Formula, Space group, Functional, Calculated bandgap [eV]
Ba4SnSiS8, Pm, DFT-HSE06, 3.53
delafossite copper indium oxide, -, DFT (LDA), 0.33